Calculations on the recoil ejection of HfF from the surface of a-HfO2, initially bare, with O swapped for 2 F at 2.5 nm⁻² (HfF kicked as a whole normal to and out of the surface, 2 Hf-O and 2 Hf-F bonds to the surface, Hf lying 1.83 Å below the top atom, 1.19 nm² lateral cell, 0 K) with r²SCAN molecular dynamics (remark: not checked against measurements; it probably comes clear as an ion, and the cost of making it neutral is counted; a learned potential made the glass) yield an estimated outward kinetic energy E_k retained by HfF3O after ejection by a recoil of 17.18 eV of 1.04 eV.